NaMn2CrO6 (C2/c) by r2SCAN+U => V/N 12 A^3/atom
CoCrF6 (P2_1/c) by r2SCAN+U => V/N 12 A^3/atom